Simulation summary

According to PBE, Au₃GeK (P4mm, No. 99) has an atomic volume of 24 Å³/atom. At the r²SCAN level, CoCuHf₂Sn₂ (P4̄2c, No. 112) shows an atomic volume of 19 Å³/atom. According to r²SCAN+D4, rhombohedral BiI3 (R-3) has a CBM effective mass of 0.94 mₑ. According to r²SCAN+rVV10, S₄SiTi (C2/m, No. 12) has an atomic volume of 21 Å³/atom. According to PBEsol, Sr2Rh3Pd (R-3m) has a magnetic moment per atom of 0.0 μ_B/atom. According to r²SCAN+rVV10, CaLiN₂Sc (Cmc2₁, No. 36) has an atomic volume of 13 Å³/atom. At the HSE06 level, InPPb₃Se₃ (R3m, No. 160) shows a computed energy gap of 0.8 eV. According to r²SCAN, thortveitite-type Ge₂O₇Sc₂ has a magnetic moment per atom of 0.0 μ_B/atom.